Simulation summary

With DFT (PBEsol), we obtain for PbSe₃TeZn₃ [Pmm2] (remark: doubtful) a mean electronic relative permittivity of 8.759 and a long-wavelength refractive index (mean over directions) of 2.960. With DFT (PBEsol), we obtain for ordered Mg₀.₂₅Cd₀.₂₅Zn₀.₅Se [I4̄2m] (remark: doubtful) a mean electronic relative permittivity of 6.703 and a long-wavelength refractive index (mean over directions) of 2.589. With DFT (PBEsol), we obtain for SrAgSCl [P4/nmm] (remark: doubtful) a mean electronic relative permittivity of 5.934 and a long-wavelength refractive index (mean over directions) of 2.436. Calculations on As₂AuCs₄Cu [C2/m] (at 8 GPa) with DFT (r2SCAN) (remark: doubtful) yield a mean electronic relative permittivity of 8.180 and a long-wavelength refractive index (mean over directions) of 2.860. With DFT (r2SCAN), we obtain for CaH₄Pd [Immm] a mean electronic relative permittivity of 5.845 and a long-wavelength refractive index (mean over directions) of 2.418. With DFT (PBEsol), we obtain for Zn3S2Te [Imm2] (remark: doubtful) a mean electronic relative permittivity of 7.209, a mean lattice thermal conductivity at 300 K of 15.39 W/(m K), a mean lattice thermal conductivity at 300 K with a single isotope of each element of 16.62 W/(m K) and a long-wavelength refractive index (mean over directions) of 2.685. With DFT (PBEsol), we obtain for FNbO₄Zr [P222₁] a mean electronic relative permittivity of 4.678 and a long-wavelength refractive index (mean over directions) of 2.163. Calculations on As₄Ba₃In₂ [C2/c] with DFT (PBEsol) (remark: doubtful) yield a mean electronic relative permittivity of 11.53 and a long-wavelength refractive index (mean over directions) of 3.396. Calculations on Ca₄NPTe [Cmcm] with r2SCAN+D4 yield a mean electronic relative permittivity of 6.809 and a long-wavelength refractive index (mean over directions) of 2.610. Calculations on ClFO₆Sc₂Se₂ [Pm] with DFT (r2SCAN) yield a mean electronic relative permittivity of 3.201 and a long-wavelength refractive index (mean over directions) of 1.789. With r2SCAN+D3(BJ), we obtain for ordered Sr₀.₅Ca₀.₅O₂ [C2/m] a mean electronic relative permittivity of 3.162 and a long-wavelength refractive index (mean over directions) of 1.778. Calculations on Rb2Sc2F4BrCl3 [I4mm] with r2SCAN+D3(BJ) yield a mean electronic relative permittivity of 2.631, a long-wavelength refractive index (mean over directions) of 1.622 and a birefringence (extraordinary less ordinary index) of 0.140.